Calculated properties

| formula | case | method | theoretical Eg (direct) [eV] | observed |
|---|---|---|---|---|
| cassiterite (SnO₂) | -0.8% biaxial strain in the (001) plane | LDA | 1.165 | unstrained SnO2 (rutile, P42/mnm): band gap = 3.7 eV |
| NaCl-type CaTe | - | PBEsol+D3(BJ)+SOC | 2.175 | - |